DFT results

wurtzite AlN (space group P63mc), interstitial Mg, neutral by r²SCAN -> dNN(Mg–N) 1.99 angstrom, Mg–N stretching force constant for the nearest N atom 7.4 eV/Å², Mg–N distance (2nd to 3rd nearest N atoms) 2.18 angstrom, radial force constant kr between Mg and each of the 2nd to 3rd closest neighbouring N atoms 1.0 eV/Å², 4th to 5th shortest Mg–N interatomic distance 2.27 angstrom, Mg–N stretching force constant for the 4th to 5th nearest N atoms 0.2 eV/Å²